Calculated properties

At the optB88-vdW level, ordered In0.5Ga0.5Se0.5Te0.5 (space group P-6m2, No. 187) shows a heat of formation of -0.42 eV atom⁻¹.

At the SevenNet-0 (machine-learned potential) level, RuWO4 (space group I4_1md, No. 109) shows a Hill-averaged shear modulus GH of 58.42 GPa, a Hill-averaged Young's modulus of 161.7 GPa, a stiffness matrix element C11 of 411.0 GPa, a stiffness matrix element C12 of 76.95 GPa, a stiffness matrix element C13 of 205.7 GPa and a stiffness matrix element C33 of 292.9 GPa.